Computed values

amorphous InGaZnO4 (cooled at 3 K/ps), metal with a share of the trapped electrons at interstitial H (charge -1; with two electrons trapped on metals)
functional: HSE06 ΔSCF on r²SCAN geometries
remark: not checked against measurements; a learned potential made the glass; without the cell's charged background, about 0.2 eV higher per unit of positive charge; most sites may ionize in a larger cell; some sites aren't minima in HSE06; most sites include a lasting rearrangement of the glass; most sites are probably less stable than at charge +1
core-level In 3d binding-energy shift (relative to its element's mean in the defect-free film, mean over 33 sites where that is In): -0.58 eV
core-level In 3d binding-energy shift (relative to its element's mean in the defect-free film, lowest of 33 sites where that is In): -1.46 eV
core-level In 3d binding-energy shift (relative to its element's mean in the defect-free film, highest of 33 sites where that is In): -0.08 eV
core-level In 3d binding-energy shift (relative to its element's mean in the defect-free film, mean over the 8 sites where it's bonded to 3 O): -0.66 eV
core-level In 3d binding-energy shift (relative to its element's mean in the defect-free film, mean over the 18 sites where it's bonded to 4 O): -0.50 eV
core-level In 3d binding-energy shift (relative to its element's mean in the defect-free film, mean over the 7 sites where it's bonded to 5 O): -0.71 eV

a-InGaZnO (In:Ga:Zn = 1:4:1), In atom (with a share of the trapped electrons; neighbours O at 2.08, 2.11, 2.26 and 2.34 Å; nearest metal Ga at 2.62 Å; 5.64 Å from the defect) at interstitial H (charge -1; as a hydroxyl; nearest metals Zn at 2.4 Å, Ga at 2.4 Å, Ga at 2.4 Å, Ga at 2.5 Å and Ga at 2.7 Å)
functional: r²SCAN ΔSCF
remark: not checked against measurements; a learned potential made the glass; metals trap two of the electrons, and in HSE06 such forms are almost never as stable as charge +1; includes a lasting rearrangement of the glass; without the cell's charged background, about 0.2 eV higher per unit of positive charge
core-level In 3d binding-energy shift (relative to its element's mean in the defect-free film): -0.58 eV

amorphous oxide of In and Zn in the atomic ratio 2:1, In atom (neighbours O at 2.16, 2.23, 2.24, 2.27 and 2.29 Å; H at 1.86 Å; nearest metal Zn at 3.16 Å; 1.86 Å from the defect) at an O vacancy holding one H (charge +1; as H on metal; the missing O was bonded to 2 In and 2 Zn; nearest metals Zn at 2.2 Å, Zn at 2.3 Å, In at 2.3 Å, In at 2.6 Å and In at 3.0 Å)
functional: HSE06 ΔSCF on r²SCAN geometries
remark: not checked against measurements; a learned potential made the glass; without the cell's charged background, about 0.2 eV higher per unit of positive charge
core-level In 3d binding-energy shift (relative to its element's mean in the defect-free film): -0.08 eV

a-InGaZnO (In:Ga:Zn = 2:1:3), metal with a share of the trapped electrons at interstitial H (charge -1; with two electrons trapped on metals)
functional: LAK ΔSCF on r²SCAN geometries
remark: not checked against measurements; a learned potential made the glass; without the cell's charged background, about 0.2 eV higher per unit of positive charge; some sites may ionize in a larger cell; some sites aren't minima in HSE06; most sites include a lasting rearrangement of the glass; most sites are probably less stable than at charge +1
core-level In 3d binding-energy shift (relative to its element's mean in the defect-free film, mean over 29 sites where that is In): -0.44 eV
core-level In 3d binding-energy shift (relative to its element's mean in the defect-free film, lowest of 29 sites where that is In): -1.07 eV
core-level In 3d binding-energy shift (relative to its element's mean in the defect-free film, highest of 29 sites where that is In): 0.16 eV
core-level In 3d binding-energy shift (relative to its element's mean in the defect-free film, mean over the 6 sites where it's bonded to 3 O): -0.34 eV
core-level In 3d binding-energy shift (relative to its element's mean in the defect-free film, mean over the 15 sites where it's bonded to 4 O): -0.33 eV
core-level In 3d binding-energy shift (relative to its element's mean in the defect-free film, mean over the 7 sites where it's bonded to 5 O): -0.73 eV